Calculated properties

formula	space group	system	functional	result	experimental value
fluorite-type PtAl2	Fm-3m	-	DFT (PBEsol)	density 8.035 g/cm³; mean nearest-neighbour distance 2.557 Å; unit-cell edge length a 5.905 Å; ⟨d_NN⟩ (Al site, 4-fold coordination) 2.557 Å	density 7.963 g/cm³ (X-ray), a = 5.92 Å (cF12)
Sc2AlP3	P-6m2	-	DFT (r2SCAN)	density 3.168 g/cm³; mean nearest-neighbour distance 2.624 Å; unit-cell edge length a 3.681 Å; unit cell dimension c 9.374 Å; ⟨d_NN⟩ (Al site, 6-fold coordination) 2.588 Å	-
vanadium diselenide	Pnnm	-	DFT (PBE)	density 5.939 g/cm³; mean nearest-neighbour distance 2.485 Å; unit-cell edge length a 5.470 Å; unit-cell parameter b 6.295 Å; unit cell dimension c 3.392 Å; ⟨d_NN⟩ (Se site, 3-fold coordination) 2.497 Å	-
Nowotny–Juza lithium zinc nitride	-	-0.8% equibiaxial strain in (110)	DFT (PBEsol)	density 5.055 g/cm³; mean nearest-neighbour distance 2.087 Å; distance from nitrogen to the closest atom in its first coordination shell 2.086 Å; longest N bond length in the first coordination shell 2.106 Å; strain along the (110) plane normal 0.446 %	unstrained LiZnN (antifluorite type, F-43m): density 4.61 g/cm³
Hg2Cd	I4/mmm	-	DFT (PBE)	density 11.00 g/cm³; mean nearest-neighbour distance 3.207 Å; unit-cell edge length a 3.207 Å; unit cell dimension c 15.07 Å; ⟨d_NN⟩ (Hg site, 12-fold coordination) 3.338 Å	a = 3.966, c = 8.607 Å (MoSi2 type)
Zn3S2Te	P3m1	-	DFT (PBE)	density 4.642 g/cm³; mean nearest-neighbour distance 2.401 Å; unit-cell edge length a 4.027 Å; unit cell dimension c 9.878 Å; ⟨d_NN⟩ (Zn site, 4-fold coordination) 2.472 Å	-
HfNb4VN6	P3m1	-	DFT (PBEsol)	density 9.206 g/cm³; mean nearest-neighbour distance 2.166 Å; unit-cell edge length a 3.078 Å; unit cell dimension c 15.06 Å; ⟨d_NN⟩ (Hf site, 6-fold coordination) 2.199 Å	-
CsLi2Cl3	Cmcm	-	DFT (r2SCAN)	density 2.626 g/cm³; mean nearest-neighbour distance 2.523 Å; unit-cell edge length a 9.602 Å; unit-cell parameter b 11.57 Å; unit cell dimension c 5.765 Å; ⟨d_NN⟩ (Li site, 6-fold coordination) 2.517 Å	-
Co6Al2C	P4/mmm	-	DFT (PBEsol)	density 7.485 g/cm³; mean nearest-neighbour distance 2.115 Å; unit-cell edge length a 3.671 Å; unit cell dimension c 6.909 Å; mean distance between the Co site and its first-shell neighbors 2.371 Å	-
Sc2In2BN5	R3m	-	DFT (PBEsol)	density 6.290 g/cm³; mean nearest-neighbour distance 2.165 Å; unit-cell edge length a 3.116 Å; unit cell dimension c 37.72 Å; ⟨d_NN⟩ (B site, 6-fold coordination) 2.022 Å	-
AuInNI	R3m	-	r2SCAN+D3(BJ)	density 8.789 g/cm³; mean nearest-neighbour distance 2.513 Å; unit-cell edge length a 3.727 Å; unit cell dimension c 21.32 Å; ⟨d_NN⟩ (In site, 3-fold coordination) 2.152 Å	-
NiRu2Al3	P-3m1	-	DFT (PBE)	density 7.255 g/cm³; mean nearest-neighbour distance 2.542 Å; unit-cell edge length a 4.199 Å; unit cell dimension c 5.122 Å; ⟨d_NN⟩ (Ru site, 8-fold coordination) 2.567 Å	-
Al3Ge2	P4/mbm	-	DFT (r2SCAN)	density 4.303 g/cm³; mean nearest-neighbour distance 2.678 Å; unit-cell edge length a 7.565 Å; unit cell dimension c 3.050 Å; mean distance between the Al site and its first-shell neighbors 2.735 Å	-
Au3SnSb	P2/m	-	DFT (PBEsol)	density 12.20 g/cm³; mean nearest-neighbour distance 2.774 Å; unit-cell edge length a 5.729 Å; unit-cell parameter b 4.642 Å; unit cell dimension c 8.581 Å; interaxial angle β in the conventional cell 97.40 °	-
Sc2InAlN4	R3m	R3m ordered phase, 30% dissimilar pairs	DFT (PBEsol)	density 5.513 g/cm³; mean nearest-neighbour distance 2.188 Å; unit-cell edge length a 3.139 Å; unit cell dimension c 60.95 Å	-
KLiNb2O6	R3	-	DFT (PBE)	density 3.496 g/cm³; mean nearest-neighbour distance 1.989 Å; unit-cell edge length a 5.356 Å; unit cell dimension c 18.80 Å; ⟨d_NN⟩ (K site, 6-fold coordination) 2.792 Å	-